Computed values

one NH₃ molecule on suspended monolayer h-BN containing an 16-atom pore of four rings fused as in pyrene, edged by 10 atoms each terminated with one H, permeation TS, relaxed defect asymmetric about the sheet plane, one side designated upper
functional: r2SCAN+rVV10
remark: within the noise
9th highest harmonic vibrational frequency of the guest with the sheet fixed: 97 1/cm
10th highest harmonic vibrational frequency of the guest with the sheet fixed: 56 1/cm
harmonic wavenumber of the guest with the sheet held still (11th highest mode, negative if imaginary): -42 cm-1

one Cl atom on free-standing monolayer 1H-MoS2 with two S vacancies, one in each face and as close as they can be, at the transition state for passing through
functional: r2SCAN+rVV10
remark: bonds of the sheet break open
harmonic frequency of the adsorbate's highest mode (frozen substrate): 484 1/cm
2nd highest harmonic wavenumber of the guest with the sheet frozen: 403 1/cm